Calculated properties

rhombohedral Sr3Bi2Te6 (space group #166) was studied in LDA, where its mean electron mass equals 0.17 m_e. La6InGa2 (space group P-62m) was studied in HSE06, where its volume equals 32 Å³/atom. Within r2SCAN, cubic RhNiZnGa (space group #216) is found to have a volume of 13 Å³/atom. Within PBEsol, tetragonal Pd6BiTe2 (space group #107) is found to have a lowest optical phonon at the zone centre (negative if imaginary) of 45.94 cm⁻¹.